Crystal	Space group	System	Theory	Average outward displacement of the defect's nearest neighbors [Å]	Greatest distance moved by any host atom [Å]
ordered Sn₀.₂₅Si₀.₂₅Ge₀.₅	I4̄2d	neutral Si-on-Ge antisite, (001)-oriented, in-plane biaxial strain of -3%, supercell size 32 atoms	PBEsol	-0.035	0.040